Relaxed structures from a DFT study of an Al vacancy near the interface of pseudomorphic Al0.5Ga0.5N on GaN(0001)

They can include metastable forms and reference structures, such as a clean host or a free molecule. Learned potentials proposed many of the starting structures, and made any amorphous part.

A periodic cell (Al39Ga120N160, charge +2, net moment 1 μB), relaxed in r2SCAN:
319
Lattice="12.7344 0 0 0 11.0283 0 0 0 25.6158" pbc="T T T"
N 0.003 1.838 0.734
N 3.182 1.836 0.688
N 6.368 1.838 0.732
N 9.55 1.836 0.687
N 1.591 4.593 0.687
N 4.776 4.595 0.732
N 7.957 4.593 0.686
N 11.145 4.595 0.732
N -0.001 7.351 0.687
N 3.185 7.353 0.733
N 6.365 7.351 0.686
N 9.553 7.352 0.732
N 1.594 10.11 0.734
N 4.773 10.108 0.687
N 7.96 10.109 0.731
N 11.142 10.108 0.687
Ga 4.77 0.915 1.346
Ga 11.137 0.915 1.346
Ga 3.178 3.672 1.347
Ga 9.545 3.672 1.344
Ga 1.586 6.429 1.345
Ga 7.953 6.429 1.344
Ga 6.361 9.186 1.344
Ga 12.729 9.186 1.346
Ga 1.597 0.922 1.36
Ga 7.964 0.921 1.356
Ga 0.005 3.678 1.358
Ga 6.373 3.679 1.357
Ga 4.781 6.436 1.357
Ga 11.148 6.436 1.356
Ga 3.189 9.193 1.358
Ga 9.556 9.193 1.356
N 1.592 0.918 3.314
N 4.771 0.917 3.304
N 7.959 0.919 3.309
N 11.139 0.917 3.304
N 0.001 3.675 3.312
N 3.18 3.673 3.304
N 6.367 3.676 3.309
N 9.547 3.674 3.301
N 1.589 6.43 3.303
N 4.775 6.433 3.309
N 7.955 6.431 3.301
N 11.143 6.433 3.309
N 3.183 9.19 3.312
N 6.363 9.188 3.301
N 9.55 9.19 3.309
N 12.732 9.188 3.305
Ga 3.183 1.837 3.94
Ga 6.365 1.837 3.934
Ga 9.548 1.838 3.937
Ga 12.732 1.836 3.937
Ga 1.592 4.594 3.938
Ga 4.774 4.593 3.935
Ga 7.957 4.595 3.937
Ga 11.139 4.593 3.933
Ga -0.001 7.35 3.937
Ga 3.182 7.349 3.934
Ga 6.366 7.351 3.938
Ga 9.547 7.35 3.933
Ga 1.59 10.107 3.937
Ga 4.775 10.108 3.938
Ga 7.955 10.107 3.933
Ga 11.14 10.108 3.936
N 3.18 1.836 5.903
N 6.363 1.836 5.894
N 9.546 1.836 5.896
N 12.732 1.835 5.903
N 1.59 4.593 5.898
N 4.772 4.593 5.895
N 7.955 4.593 5.895
N 11.138 4.593 5.894
N 3.181 7.349 5.896
N 9.546 7.35 5.893
N 12.732 7.349 5.897
N 6.364 7.35 5.896
N 1.589 10.107 5.903
N 4.773 10.108 5.898
N 7.954 10.107 5.894
N 11.138 10.106 5.897
Ga 1.59 0.918 6.522
Ga 4.775 0.917 6.522
Ga 7.953 0.916 6.521
Ga 11.134 0.916 6.516
Ga 3.183 3.677 6.522
Ga 6.364 3.674 6.523
Ga 9.546 3.675 6.52
Ga 12.73 3.678 6.517
Ga 1.59 6.431 6.522
Ga 4.773 6.43 6.523
Ga 7.955 6.431 6.521
Ga 11.136 6.431 6.519
Ga 3.185 9.185 6.519
Ga 6.364 9.187 6.523
Ga 9.543 9.187 6.519
Ga 12.728 9.185 6.516
N 1.589 0.917 8.51
N 4.772 0.916 8.486
N 7.95 0.916 8.485
N 11.132 0.915 8.484
N 3.182 3.675 8.487
N 6.362 3.672 8.486
N 9.545 3.674 8.482
N 12.73 3.678 8.487
N 1.589 6.429 8.485
N 4.771 6.429 8.487
N 7.953 6.431 8.481
N 11.136 6.43 8.484
N 3.183 9.184 8.489
N 6.361 9.188 8.484
N 9.542 9.187 8.484
N 12.725 9.183 8.485
Ga 3.199 1.846 9.097
Ga 6.362 1.837 9.118
Ga 9.537 1.839 9.103
Ga 12.712 1.843 9.075
Ga 1.594 4.593 9.112
Ga 4.774 4.592 9.118
Ga 7.953 4.594 9.106
Ga 11.131 4.594 9.106
Ga 3.182 7.342 9.111
Ga 9.541 7.348 9.107
Ga 12.729 7.341 9.103
Ga 6.364 7.35 9.108
Ga 1.587 10.087 9.076
Ga 4.777 10.109 9.114
Ga 7.95 10.106 9.11
Ga 11.131 10.103 9.1
N 3.181 1.837 11.1
N 6.351 1.836 11.078
N 9.543 1.838 11.067
N 12.713 1.837 11.085
N 1.593 4.589 11.072
N 4.767 4.585 11.078
N 7.958 4.594 11.069
N 11.136 4.588 11.075
N 3.176 7.346 11.081
N 9.543 7.348 11.073
N 12.731 7.346 11.068
N 6.365 7.351 11.069
N 1.58 10.09 11.087
N 4.77 10.113 11.073
N 7.949 10.107 11.076
N 11.134 10.105 11.067
Ga 1.585 0.915 11.473
Ga 7.945 0.918 11.694
Ga 11.113 0.906 11.687
Ga 0.001 3.691 11.682
Ga 6.365 3.675 11.694
Ga 9.54 3.674 11.699
Ga 1.586 6.425 11.703
Ga 4.778 6.425 11.694
Ga 7.951 6.428 11.702
Ga 11.133 6.43 11.685
Ga 3.199 9.181 11.684
Ga 6.359 9.185 11.705
Ga 9.536 9.184 11.691
Ga 12.707 9.173 11.687
Ga 4.767 0.918 11.76
Ga 3.182 3.671 11.76
N 11.167 6.445 13.648
N 4.869 0.829 13.675
N 8.005 0.937 13.653
N 11.101 0.892 13.667
N 0.039 3.681 13.651
N 6.409 3.7 13.658
N 9.524 3.657 13.676
N 3.155 3.808 13.672
N 1.542 6.432 13.681
N 7.933 6.41 13.676
N 4.817 6.47 13.655
N 3.206 9.22 13.653
N 6.344 9.155 13.68
N 9.578 9.204 13.652
N 12.68 9.167 13.668
Ga 6.367 1.847 14.248
Al 1.596 4.608 14.248
Ga 4.785 4.593 14.246
Al 6.38 7.348 14.249
Al 4.793 10.101 14.249
Al 9.532 1.847 14.251
Ga 12.625 1.883 14.277
Al 7.962 4.597 14.254
Ga 11.126 4.602 14.267
Ga 3.188 7.327 14.259
Al 12.716 7.334 14.251
Ga 9.543 7.351 14.265
Ga 1.573 9.983 14.278
Ga 7.953 10.113 14.258
Al 11.122 10.102 14.255
N 3.044 1.749 14.711
N 3.131 1.798 15.911
N 9.527 1.826 16.148
N 12.694 7.333 16.148
N 11.107 10.091 16.15
N 0.028 1.855 16.205
N 6.416 1.866 16.227
N 1.552 4.581 16.154
N 4.825 4.624 16.227
N 7.933 4.575 16.154
N 11.179 4.61 16.225
N 6.347 7.332 16.151
N 3.214 7.371 16.225
N 9.583 7.368 16.227
N 1.616 10.119 16.206
N 4.744 10.079 16.154
N 7.991 10.131 16.226
Al 1.458 0.839 16.823
Ga 4.967 0.81 16.847
Al 7.993 0.92 16.797
Ga 11.102 0.901 16.811
Al -0.001 3.693 16.807
Al 6.39 3.688 16.807
Ga 9.545 3.678 16.808
Ga 3.187 3.896 16.848
Ga 7.962 6.424 16.807
Al 11.138 6.432 16.801
Ga 1.572 6.461 16.808
Al 4.799 6.462 16.797
Al 3.199 9.182 16.806
Ga 6.391 9.161 16.807
Al 9.549 9.186 16.798
Ga 12.689 9.163 16.812
N 1.64 0.944 18.656
N 4.742 0.903 18.738
N 7.998 0.941 18.686
N 0.037 3.693 18.686
N 3.154 3.653 18.738
N 6.408 3.699 18.692
N 4.812 6.455 18.686
N 11.181 6.454 18.688
N 3.216 9.21 18.685
N 9.589 9.213 18.687
N 11.119 0.902 18.754
N 9.523 3.658 18.759
N 1.561 6.413 18.756
N 7.93 6.416 18.76
N 6.336 9.174 18.757
N 12.707 9.175 18.755
Al 3.183 1.836 19.333
Al 9.549 1.84 19.343
Al 1.574 4.596 19.347
Al 7.963 4.598 19.343
Ga 11.147 4.604 19.346
Al 6.369 7.35 19.342
Al 12.728 7.347 19.344
Ga 3.194 7.352 19.346
Ga 9.56 7.359 19.343
Al 4.771 10.091 19.346
Ga 7.973 10.114 19.344
Al 11.136 10.105 19.343
Ga 0.001 1.852 19.351
Ga 6.397 1.857 19.353
Ga 4.808 4.609 19.353
Ga 1.604 10.101 19.35
N 3.15 1.818 21.208
N 9.519 1.817 21.224
N 1.561 4.573 21.222
N 7.926 4.574 21.226
N 6.332 7.332 21.224
N 12.702 7.333 21.224
N 4.74 10.092 21.221
N 11.11 10.089 21.223
N 0.038 1.855 21.29
N 6.399 1.855 21.293
N 4.807 4.613 21.293
N 11.178 4.613 21.294
N 3.216 7.372 21.293
N 9.585 7.371 21.294
N 1.625 10.132 21.289
N 7.992 10.128 21.293
Al 1.6 0.923 21.878
Ga 4.768 0.914 21.879
Al 7.968 0.92 21.878
Ga 11.134 0.912 21.879
Al 0.006 3.68 21.878
Ga 3.176 3.67 21.879
Al 6.377 3.681 21.879
Ga 9.544 3.671 21.878
Ga 1.584 6.43 21.879
Al 4.782 6.439 21.878
Ga 7.953 6.429 21.877
Al 11.149 6.437 21.877
Al 3.191 9.194 21.878
Ga 6.362 9.185 21.877
Al 9.557 9.192 21.876
Ga 12.725 9.185 21.879
N 1.631 0.941 23.762
N 4.741 0.9 23.824
N 7.996 0.94 23.763
N 11.111 0.9 23.826
N 0.038 3.696 23.763
N 3.15 3.654 23.824
N 6.404 3.697 23.763
N 9.518 3.656 23.826
N 1.559 6.412 23.826
N 7.926 6.414 23.826
N 4.811 6.454 23.763
N 11.18 6.454 23.763
N 3.22 9.212 23.762
N 6.333 9.171 23.825
N 9.588 9.212 23.763
N 12.703 9.171 23.826
Ga 0.007 1.841 24.404
Al 3.182 1.836 24.413
Ga 6.374 1.841 24.403
Al 9.549 1.837 24.41
Al 1.59 4.593 24.41
Ga 4.782 4.598 24.403
Al 7.957 4.594 24.409
Ga 11.149 4.598 24.403
Ga 3.19 7.355 24.403
Al 6.365 7.35 24.409
Ga 9.557 7.355 24.402
Al 12.732 7.35 24.41
Ga 1.599 10.113 24.404
Al 4.773 10.107 24.41
Ga 7.966 10.112 24.402
Al 11.14 10.107 24.41

A periodic cell (Al39Ga120N160, charge +3), relaxed in r2SCAN:
319
Lattice="12.7344 0 0 0 11.0283 0 0 0 25.6158" pbc="T T T"
N 0.005 1.84 0.737
N 3.183 1.838 0.692
N 6.369 1.84 0.736
N 9.552 1.838 0.691
N 1.592 4.595 0.69
N 4.777 4.597 0.736
N 7.959 4.596 0.691
N 11.147 4.597 0.736
N 0.001 7.355 0.69
N 3.187 7.357 0.736
N 6.367 7.354 0.691
N 9.554 7.355 0.737
N 1.596 10.114 0.736
N 4.774 10.111 0.69
N 7.962 10.112 0.736
N 11.144 10.111 0.692
Ga 4.771 0.918 1.348
Ga 11.139 0.918 1.348
Ga 3.18 3.674 1.348
Ga 9.546 3.675 1.345
Ga 1.588 6.433 1.343
Ga 7.954 6.432 1.346
Ga 6.363 9.19 1.345
Ga 12.731 9.19 1.347
Ga 1.599 0.924 1.362
Ga 7.965 0.924 1.357
Ga 0.007 3.681 1.359
Ga 6.374 3.681 1.357
Ga 4.782 6.439 1.357
Ga 11.149 6.439 1.356
Ga 3.19 9.197 1.359
Ga 9.557 9.196 1.357
N 1.589 0.924 3.32
N 4.768 0.922 3.309
N 7.955 0.923 3.312
N 11.136 0.923 3.309
N 3.178 3.677 3.308
N 6.364 3.68 3.311
N 9.543 3.678 3.304
N 12.731 3.679 3.315
N 1.586 6.436 3.303
N 4.773 6.438 3.312
N 7.952 6.436 3.305
N 11.139 6.438 3.311
N 3.18 9.197 3.316
N 6.36 9.194 3.305
N 9.546 9.196 3.313
N 12.729 9.195 3.309
Ga 3.18 1.842 3.94
Ga 6.362 1.842 3.932
Ga 9.543 1.843 3.935
Ga 12.728 1.841 3.936
Ga 1.588 4.601 3.931
Ga 4.772 4.599 3.93
Ga 7.953 4.6 3.936
Ga 11.134 4.599 3.928
Ga 3.179 7.355 3.93
Ga 6.364 7.358 3.936
Ga 9.543 7.355 3.93
Ga 12.73 7.355 3.932
Ga 1.587 10.113 3.937
Ga 4.773 10.113 3.936
Ga 7.952 10.114 3.934
Ga 11.136 10.113 3.934
N 3.172 1.843 5.912
N 6.355 1.843 5.897
N 9.534 1.843 5.9
N 12.723 1.842 5.91
N 1.581 4.604 5.894
N 4.769 4.601 5.895
N 7.946 4.6 5.899
N 11.127 4.601 5.893
N 3.175 7.358 5.895
N 6.358 7.361 5.899
N 9.538 7.357 5.895
N 12.723 7.357 5.895
N 1.583 10.116 5.914
N 4.767 10.115 5.902
N 7.946 10.117 5.901
N 11.129 10.114 5.899
Ga 1.581 0.926 6.519
Ga 4.771 0.923 6.514
Ga 7.941 0.925 6.523
Ga 11.12 0.922 6.508
Ga 3.175 3.692 6.507
Ga 6.356 3.679 6.522
Ga 9.536 3.683 6.516
Ga 12.72 3.691 6.504
Ga 1.582 6.442 6.511
Ga 4.768 6.439 6.515
Ga 7.947 6.437 6.516
Ga 11.127 6.439 6.511
Ga 3.182 9.191 6.514
Ga 6.357 9.196 6.523
Ga 9.534 9.194 6.514
Ga 12.717 9.191 6.508
N 1.575 0.929 8.539
N 4.763 0.923 8.49
N 7.929 0.927 8.499
N 11.109 0.923 8.484
N 3.171 3.699 8.474
N 6.351 3.672 8.494
N 9.53 3.682 8.484
N 12.713 3.695 8.478
N 1.578 6.445 8.477
N 4.764 6.441 8.482
N 7.942 6.438 8.483
N 11.123 6.442 8.482
N 3.181 9.191 8.496
N 6.348 9.201 8.495
N 9.53 9.197 8.485
N 12.711 9.192 8.483
Ga 12.677 1.867 9.046
Ga 6.342 1.843 9.127
Ga 3.202 1.879 9.061
Ga 9.516 1.85 9.101
Ga 1.578 4.61 9.094
Ga 4.767 4.608 9.108
Ga 7.939 4.603 9.104
Ga 11.113 4.608 9.095
Ga 3.174 7.344 9.102
Ga 12.717 7.348 9.094
Ga 6.354 7.359 9.102
Ga 9.528 7.358 9.099
Ga 1.577 10.077 9.054
Ga 4.767 10.121 9.116
Ga 7.941 10.115 9.108
Ga 11.117 10.111 9.093
N 1.566 4.609 11.048
N 6.302 1.829 11.129
N 9.513 1.845 11.075
N 3.166 1.879 11.078
N 12.685 1.856 11.083
N 4.763 4.602 11.061
N 7.936 4.598 11.072
N 11.112 4.601 11.068
N 3.167 7.35 11.075
N 6.355 7.367 11.067
N 9.528 7.36 11.069
N 12.718 7.361 11.064
N 1.576 10.1 11.094
N 4.755 10.137 11.11
N 7.939 10.118 11.079
N 11.124 10.117 11.069
Ga 1.572 0.94 11.273
Ga 4.694 0.937 11.736
Ga 7.919 0.922 11.696
Ga 11.091 0.917 11.672
Ga 6.341 3.688 11.698
Ga 9.521 3.685 11.696
Ga 12.718 3.716 11.66
Ga 1.571 6.435 11.697
Ga 4.774 6.433 11.689
Ga 7.94 6.437 11.695
Ga 11.117 6.443 11.671
Ga 3.187 9.174 11.676
Ga 6.359 9.193 11.698
Ga 9.527 9.192 11.689
Ga 12.697 9.185 11.674
Ga 3.162 3.727 11.761
N 0.013 3.73 13.63
N 3.142 3.85 13.633
N 4.84 6.477 13.649
N 11.145 6.465 13.636
N 3.229 9.174 13.647
N 7.931 0.938 13.664
N 11.075 0.903 13.661
N 6.386 3.695 13.664
N 9.504 3.658 13.677
N 7.93 6.417 13.671
N 1.522 6.451 13.677
N 6.346 9.181 13.676
N 9.576 9.222 13.652
N 12.681 9.181 13.662
N 4.61 0.899 13.861
Al 1.614 4.609 14.229
Ga 4.745 4.592 14.233
Al 9.479 1.85 14.255
Ga 6.371 1.892 14.331
Ga 12.419 2.038 14.338
Al 7.947 4.606 14.26
Ga 11.09 4.643 14.266
Ga 3.2 7.264 14.26
Al 6.388 7.35 14.255
Al 12.693 7.322 14.252
Ga 9.531 7.365 14.271
Al 4.792 9.993 14.309
Ga 7.959 10.113 14.283
Al 11.12 10.111 14.267
Ga 1.602 9.749 14.355
N 3.364 1.187 14.472
N 3.305 1.369 15.734
N 9.545 1.816 16.146
N 1.558 4.581 16.142
N 12.691 7.329 16.145
N 0.062 1.849 16.175
N 4.842 4.622 16.22
N 7.942 4.57 16.155
N 11.187 4.603 16.219
N 3.224 7.347 16.223
N 6.37 7.323 16.151
N 9.592 7.365 16.227
N 4.787 10.015 16.177
N 1.622 10.067 16.212
N 8.009 10.125 16.236
N 11.118 10.087 16.152
N 6.451 1.86 16.259
Al 1.574 0.852 16.714
Ga 4.929 0.823 16.816
Al 8.011 0.91 16.824
Ga 11.122 0.888 16.827
Al 0.017 3.697 16.816
Al 6.403 3.685 16.826
Ga 9.552 3.67 16.816
Ga 7.976 6.416 16.818
Al 11.142 6.427 16.811
Ga 1.569 6.467 16.815
Al 4.825 6.462 16.804
Al 3.229 9.15 16.834
Ga 6.42 9.145 16.836
Al 9.562 9.179 16.812
Ga 12.687 9.156 16.838
Ga 3.197 3.985 16.865
N 1.672 0.944 18.585
N 4.761 0.894 18.727
N 8.02 0.934 18.701
N 0.049 3.688 18.682
N 3.167 3.654 18.728
N 6.421 3.695 18.701
N 11.193 6.448 18.692
N 4.826 6.451 18.689
N 3.233 9.2 18.696
N 9.605 9.207 18.694
N 11.139 0.899 18.755
N 9.536 3.652 18.76
N 1.57 6.409 18.756
N 7.944 6.41 18.766
N 6.358 9.165 18.773
N 12.719 9.171 18.764
Ga 0.038 1.838 19.331
Al 3.201 1.825 19.315
Ga 1.621 10.113 19.335
Al 4.791 10.092 19.349
Ga 6.405 1.844 19.354
Al 9.566 1.837 19.355
Al 1.58 4.593 19.354
Ga 4.827 4.607 19.366
Al 7.977 4.592 19.354
Ga 11.158 4.598 19.354
Al 0.004 7.343 19.356
Ga 3.207 7.344 19.36
Al 6.384 7.343 19.357
Ga 9.573 7.354 19.356
Ga 7.99 10.108 19.362
Al 11.149 10.101 19.356
N 3.159 1.816 21.192
N 9.533 1.815 21.231
N 1.571 4.571 21.222
N 7.937 4.571 21.232
N 6.342 7.327 21.234
N 12.712 7.331 21.231
N 4.752 10.09 21.223
N 11.12 10.088 21.23
N 0.055 1.851 21.274
N 6.409 1.852 21.294
N 4.815 4.61 21.298
N 11.189 4.61 21.296
N 3.225 7.368 21.299
N 9.595 7.368 21.301
N 1.637 10.135 21.277
N 8.004 10.125 21.304
Al 1.613 0.923 21.876
Ga 4.777 0.913 21.879
Al 7.979 0.919 21.884
Ga 11.15 0.912 21.881
Al 0.017 3.674 21.878
Ga 3.185 3.664 21.881
Al 6.387 3.676 21.885
Ga 9.555 3.669 21.887
Ga 1.593 6.427 21.887
Al 4.791 6.437 21.888
Ga 7.963 6.426 21.887
Al 11.159 6.434 21.885
Ga 0.004 9.186 21.881
Al 3.2 9.195 21.877
Ga 6.371 9.183 21.885
Al 9.568 9.19 21.887
N 1.638 0.941 23.76
N 4.746 0.901 23.824
N 8.002 0.941 23.768
N 11.12 0.901 23.827
N 0.045 3.694 23.762
N 3.156 3.653 23.824
N 6.409 3.696 23.767
N 9.525 3.657 23.832
N 1.565 6.411 23.831
N 7.932 6.414 23.833
N 4.817 6.453 23.77
N 11.187 6.453 23.769
N 3.225 9.212 23.762
N 6.338 9.171 23.831
N 9.596 9.211 23.771
N 12.711 9.172 23.826
Ga 0.015 1.841 24.407
Al 3.187 1.836 24.415
Ga 6.379 1.841 24.406
Al 9.556 1.837 24.413
Al 1.595 4.591 24.413
Ga 4.787 4.597 24.407
Al 7.963 4.594 24.414
Ga 11.156 4.598 24.406
Al 0.003 7.351 24.413
Ga 3.195 7.357 24.407
Al 6.37 7.351 24.414
Ga 9.563 7.355 24.408
Ga 1.605 10.114 24.406
Al 4.777 10.108 24.412
Ga 7.971 10.113 24.407
Al 11.148 10.108 24.413

A periodic cell (Al39Ga120N160, charge +3), relaxed in r2SCAN:
319
Lattice="12.7344 0 0 0 11.0283 0 0 0 25.6158" pbc="T T T"
N 0.002 1.84 0.727
N 3.181 1.838 0.682
N 6.368 1.84 0.726
N 9.548 1.838 0.683
N 1.589 4.595 0.682
N 4.776 4.597 0.727
N 7.956 4.595 0.683
N 11.144 4.597 0.728
N 3.184 7.355 0.727
N 6.364 7.353 0.683
N 9.552 7.354 0.729
N 12.732 7.353 0.683
N 1.593 10.112 0.726
N 4.772 10.11 0.681
N 7.959 10.112 0.727
N 11.14 10.11 0.683
Ga 1.599 0.924 1.344
Ga 4.771 0.917 1.332
Ga 7.965 0.923 1.344
Ga 11.138 0.917 1.332
Ga 0.007 3.68 1.344
Ga 3.179 3.674 1.331
Ga 6.373 3.68 1.344
Ga 9.546 3.674 1.332
Ga 1.587 6.431 1.332
Ga 4.782 6.438 1.343
Ga 7.954 6.431 1.332
Ga 11.149 6.438 1.345
Ga 3.19 9.195 1.344
Ga 6.362 9.189 1.332
Ga 9.557 9.195 1.345
Ga 12.73 9.189 1.332
N 1.593 0.921 3.301
N 4.772 0.918 3.293
N 7.96 0.921 3.301
N 11.14 0.918 3.295
N 0.001 3.678 3.302
N 3.181 3.676 3.294
N 6.368 3.678 3.301
N 9.548 3.676 3.294
N 1.589 6.433 3.294
N 4.776 6.435 3.301
N 7.956 6.433 3.294
N 11.144 6.435 3.302
N 3.184 9.192 3.301
N 6.364 9.19 3.294
N 9.552 9.192 3.302
N 12.732 9.19 3.295
Ga 3.181 1.84 3.933
Ga 6.362 1.839 3.93
Ga 9.547 1.84 3.934
Ga 12.729 1.838 3.931
Ga 1.589 4.597 3.934
Ga 4.77 4.596 3.93
Ga 7.956 4.598 3.933
Ga 11.137 4.596 3.931
Ga 3.178 7.353 3.93
Ga 6.364 7.354 3.934
Ga 9.545 7.353 3.932
Ga 12.731 7.354 3.935
Ga 1.587 10.11 3.931
Ga 4.772 10.111 3.934
Ga 7.954 10.11 3.931
Ga 11.139 10.111 3.935
N 0.003 1.837 5.887
N 3.187 1.837 5.888
N 6.37 1.836 5.886
N 9.555 1.837 5.889
N 1.595 4.594 5.889
N 4.777 4.594 5.886
N 7.963 4.595 5.888
N 11.145 4.595 5.887
N 3.186 7.35 5.886
N 0.004 7.352 5.89
N 6.37 7.351 5.889
N 9.554 7.352 5.888
N 1.594 10.108 5.887
N 4.779 10.108 5.889
N 7.962 10.107 5.887
N 11.146 10.108 5.89
Ga 1.597 0.918 6.526
Ga 4.78 0.918 6.525
Ga 7.964 0.917 6.526
Ga 11.148 0.918 6.527
Ga 0.004 3.675 6.524
Ga 3.189 3.674 6.525
Ga 6.372 3.675 6.522
Ga 9.556 3.675 6.527
Ga 1.597 6.432 6.527
Ga 4.78 6.431 6.526
Ga 7.964 6.432 6.527
Ga 11.147 6.432 6.528
Ga 0.005 9.19 6.527
Ga 3.188 9.188 6.525
Ga 6.373 9.189 6.527
Ga 9.555 9.189 6.529
N 1.596 0.918 8.482
N 4.778 0.917 8.478
N 7.963 0.916 8.48
N 11.146 0.917 8.479
N 0.001 3.675 8.477
N 3.187 3.672 8.479
N 6.372 3.675 8.474
N 9.554 3.675 8.477
N 1.595 6.431 8.479
N 4.777 6.431 8.48
N 7.962 6.432 8.478
N 11.145 6.433 8.481
N 0.003 9.189 8.48
N 3.185 9.185 8.478
N 6.371 9.188 8.478
N 9.553 9.19 8.482
Ga 0 1.838 9.117
Ga 3.188 1.836 9.119
Ga 6.369 1.838 9.114
Ga 9.553 1.839 9.118
Ga 1.592 4.593 9.115
Ga 4.778 4.591 9.115
Ga 7.961 4.595 9.118
Ga 11.142 4.594 9.122
Ga 3.183 7.349 9.124
Ga 0.001 7.351 9.12
Ga 6.369 7.35 9.12
Ga 9.55 7.351 9.123
Ga 1.593 10.105 9.118
Ga 4.776 10.106 9.115
Ga 7.958 10.107 9.124
Ga 11.144 10.109 9.121
N 0.001 1.841 11.069
N 3.195 1.836 11.082
N 6.375 1.84 11.063
N 9.558 1.84 11.068
N 1.593 4.593 11.062
N 4.783 4.59 11.065
N 7.967 4.597 11.068
N 11.143 4.595 11.074
N 3.184 7.343 11.077
N 6.372 7.35 11.069
N 0.005 7.352 11.069
N 9.551 7.352 11.075
N 1.596 10.103 11.07
N 4.777 10.101 11.06
N 7.957 10.107 11.077
N 11.149 10.111 11.071
Ga 1.603 0.92 11.717
Ga 4.785 0.913 11.731
Ga 7.965 0.919 11.707
Ga 11.147 0.918 11.719
Ga 0.004 3.678 11.711
Ga 3.188 3.671 11.733
Ga 6.377 3.676 11.706
Ga 9.554 3.675 11.72
Ga 1.592 6.427 11.723
Ga 4.78 6.427 11.71
Ga 7.963 6.432 11.721
Ga 11.146 6.435 11.71
Ga 0.002 9.189 11.722
Ga 3.19 9.185 11.71
Ga 6.367 9.187 11.722
Ga 9.556 9.191 11.711
N 1.41 0.819 13.604
N 4.983 0.767 13.614
N 3.154 3.914 13.616
N 8.019 0.934 13.654
N 11.093 0.902 13.678
N 0.02 3.701 13.662
N 6.41 3.698 13.659
N 9.521 3.663 13.682
N 1.544 6.435 13.682
N 7.936 6.412 13.682
N 4.818 6.467 13.657
N 11.167 6.451 13.658
N 3.212 9.197 13.661
N 6.351 9.151 13.68
N 9.582 9.208 13.659
N 12.684 9.155 13.68
Ga 6.378 1.852 14.291
Al 9.553 1.857 14.281
Ga 12.722 1.865 14.301
Al 1.563 4.612 14.283
Ga 4.793 4.592 14.291
Al 7.966 4.598 14.273
Ga 11.135 4.603 14.286
Ga 3.179 7.341 14.282
Al 6.383 7.34 14.279
Ga 9.551 7.355 14.285
Al 12.718 7.35 14.277
Ga 1.594 10.083 14.296
Al 4.777 10.072 14.284
Ga 7.96 10.108 14.282
Al 11.139 10.111 14.273
N 9.515 1.824 16.168
N 0.012 1.859 16.246
N 6.405 1.858 16.242
N 1.548 4.581 16.174
N 4.811 4.617 16.243
N 7.926 4.576 16.165
N 11.167 4.614 16.241
N 6.338 7.33 16.167
N 12.693 7.33 16.167
N 3.21 7.365 16.238
N 9.578 7.37 16.239
N 1.611 10.111 16.244
N 4.741 10.078 16.174
N 7.986 10.127 16.237
N 11.105 10.092 16.164
N 3.146 1.818 16.43
Al 1.554 0.898 16.797
Ga 4.789 0.9 16.788
Al 7.968 0.92 16.809
Ga 11.12 0.912 16.817
Ga 3.174 3.698 16.792
Al 6.375 3.681 16.811
Ga 9.54 3.674 16.818
Al 12.729 3.681 16.815
Ga 1.577 6.436 16.815
Al 4.781 6.441 16.809
Ga 7.953 6.427 16.817
Al 11.14 6.435 16.811
Al 3.182 9.186 16.811
Ga 6.366 9.179 16.815
Al 9.552 9.192 16.807
Ga 12.712 9.178 16.815
N 1.611 0.932 18.712
N 7.993 0.939 18.701
N 0.028 3.698 18.706
N 6.401 3.697 18.704
N 4.809 6.456 18.701
N 11.172 6.454 18.703
N 3.214 9.207 18.703
N 9.582 9.211 18.7
N 4.752 0.897 18.777
N 11.104 0.9 18.773
N 3.15 3.671 18.779
N 9.516 3.658 18.773
N 1.554 6.419 18.771
N 7.926 6.414 18.772
N 6.336 9.169 18.77
N 12.695 9.171 18.772
Al 3.176 1.836 19.31
Ga 6.382 1.845 19.339
Al 9.542 1.837 19.341
Ga 12.725 1.848 19.341
Al 1.575 4.601 19.337
Ga 4.788 4.607 19.34
Al 7.955 4.595 19.341
Ga 11.141 4.604 19.343
Al 6.364 7.349 19.34
Al 12.722 7.35 19.34
Ga 3.188 7.352 19.341
Ga 9.554 7.359 19.341
Ga 1.593 10.099 19.34
Al 4.771 10.095 19.334
Ga 7.965 10.113 19.34
Al 11.132 10.106 19.34
N 3.146 1.819 21.217
N 9.512 1.819 21.234
N 1.555 4.576 21.232
N 7.921 4.576 21.233
N 6.329 7.333 21.233
N 12.696 7.333 21.234
N 4.738 10.091 21.229
N 11.103 10.09 21.233
N 0.028 1.857 21.302
N 6.395 1.856 21.301
N 4.803 4.614 21.301
N 11.17 4.614 21.304
N 3.212 7.371 21.302
N 9.579 7.372 21.303
N 1.619 10.128 21.3
N 7.987 10.128 21.302
Al 1.594 0.923 21.858
Ga 4.762 0.917 21.86
Al 7.961 0.921 21.866
Ga 11.128 0.913 21.865
Al -0.001 3.681 21.865
Ga 3.172 3.67 21.86
Al 6.37 3.681 21.865
Ga 9.539 3.672 21.866
Ga 1.58 6.431 21.865
Al 4.777 6.439 21.866
Ga 7.948 6.43 21.865
Al 11.142 6.437 21.868
Al 3.185 9.193 21.863
Ga 6.358 9.186 21.863
Al 9.551 9.193 21.867
Ga 12.719 9.186 21.864
N 1.625 0.942 23.76
N 4.737 0.902 23.824
N 7.99 0.942 23.765
N 11.106 0.902 23.828
N 0.032 3.698 23.764
N 3.146 3.657 23.824
N 6.398 3.698 23.764
N 9.513 3.659 23.829
N 1.554 6.415 23.828
N 7.921 6.416 23.828
N 4.807 6.455 23.765
N 11.174 6.456 23.766
N 3.215 9.213 23.763
N 6.329 9.173 23.827
N 9.582 9.213 23.766
N 12.697 9.173 23.828
Ga 0.001 1.842 24.383
Al 3.178 1.839 24.392
Ga 6.367 1.842 24.383
Al 9.544 1.84 24.393
Al 1.586 4.595 24.392
Ga 4.775 4.599 24.383
Al 7.953 4.597 24.393
Ga 11.142 4.6 24.384
Ga 3.184 7.356 24.383
Al 6.361 7.353 24.393
Ga 9.55 7.357 24.385
Al 12.727 7.353 24.393
Ga 1.592 10.114 24.383
Al 4.769 10.111 24.391
Ga 7.959 10.114 24.384
Al 11.136 10.11 24.393
